monoclinic hafnium oxide (P2_1/c, No. 14), substitutional La impurity at the Hf site complexed with a vacancy on the O sublattice, charge -2, spin 1/2, on the O site with 3 Hf at a mean 2.08 Å, about C1 symmetry, nucleus: Hf with 6 O at 2.03 to 2.31 Å, 3.24 Å from the atom with the most spin by r2SCAN on HSE06 geometries (remark: hardly checked against measurements for such a metal; the orbital term is left out, and may be large; the isotropic part lacks core polarization) => ¹⁷⁷Hf Fermi contact hyperfine interaction -31.4 MHz, axial hyperfine constant b of hafnium-177 with A∥ = a + 2b -2.56 MHz